{"compound": "C54 TiSi2(001) surface", "space_group": "Fddd, No. 70", "system": "4.2 Å film", "method": "PBEsol", "work function [eV]": 4.05, "expt.": "TiSi2 (Fddd): work function 3.95 eV"}
{"compound": "ZnBe3O4(010) surface", "space_group": "Amm2, No. 38", "system": "6.8 Å film", "method": "PBE0@PBE", "ionization energy [eV]": 6.12}